Fe2P-type BaI2 | HSE06 | calculated band gap: 3.88 eV
Ag8In2Sn (C2/m) | r²SCAN | calculated band gap: 0.00 eV
C20H36Cl2CuN12O8 (P-1) | HSE06 | calculated band gap: 3.59 eV
In2GaAlS6 (C2/c) | HSE06 | calculated band gap: 2.24 eV
TlAcMn2O6 (Imm2) | HSE06 | calculated band gap: 0.00 eV
Y2MgS4 (Pnma) | HSE06 | calculated band gap: 3.51 eV [expt.: Y2MgS4 (monoclinic): band gap 2.38 eV]
Na3In3RhO8 (R-3m) | HSE06 | calculated band gap: 1.68 eV
Tl2SnF4 (P2_1/m) | HSE06 | calculated band gap: 3.17 eV
NaAg(NO2)2 (Fdd2) | r²SCAN | calculated band gap: 2.38 eV
CaSiO3 (P2_1/m) | HSE06 | calculated band gap: 6.26 eV
SrIn2P2 (P2_1/m) | r²SCAN+rVV10 | calculated band gap: 0.74 eV
Na2Tl2PdO6 (C2/m) | HSE06 | calculated band gap: 2.74 eV
RbAg4Cu3F12 (Im-3) | r²SCAN | calculated band gap: 0.00 eV
KCeO2 (R-3m) | HSE06 | calculated band gap: 2.75 eV
ordered Ta0.5Nb0.5Fe2 (F-43m) | r²SCAN | calculated band gap: 0.00 eV
Sc2Te3 (R-3c) | HSE06 | calculated band gap: 0.99 eV